Computed values

Task: estimate the r2SCAN result for Sr6RhGa2 (P-62m).
Answer: average net Bader charge per Sr atom 1.15 e, average net Bader charge per Rh atom -2.51 e and average net Bader charge per Ga atom -2.19 e

Q: What does r2SCAN give for AgAu4Ba2Ga3 (No. 115)?
A: The maximum ρλ over the transport axes is 27.7 ×10⁻¹⁶ Ω m².

Q: What does r2SCAN give for CMgY2 (No. 194)?
A: The electric field gradient Vzz at C is 0.54 ×10²¹ V/m² and the quadrupole asymmetry parameter for carbon is 0.00.

Task: estimate the r2SCAN result for Ga6La2Mg (No. 164).
Answer: Ga–Ga nearest-neighbor distance 2.66 Å, minimum Mg–Ga interatomic distance 2.80 Å and minimum La–Ga interatomic distance 3.26 Å